Simulation summary

Within r2SCAN, from the optical spectrum, trimanganese carbide (Mn₃C) (Pnma, No. 62) is found to have a plasma frequency of the conduction electrons of 2.38 eV.
Within r2SCAN, Reuss's bound at 300 K, chalcopyrite ZnSiAs2 (I-42d) is found to have a r2SCAN Reuss-averaged bulk modulus at room temperature of 74.8 GPa.